{"formula": "W(110) (clean surface)", "case": "reaction [S]* + AlMe3 → Me* + [S]AlMe2* (AlMe3 = trimethylaluminium) at a full inhibitor layer of butanethiol (bound by BuSH → C4H9* + S* + ½ H2; 2.7 per nm²), supercell area 1.48 nm², p_gas = 10 Pa", "xc": "transition-state theory on rev-vdW-DF2//r2SCAN+rVV10", "remark": "not checked against measurements; with estimated vibrations", "log10 of the rate constant of the reaction from the adsorbed state in s⁻¹ (250 °C)": 1.8}